DFT results

## simple cubic Se, 4.5 GPa
WC results
remark: doubtful: it includes the strain energy of another functional's geometry
enthalpy relative to the C2/m structure: 0.050 meV/atom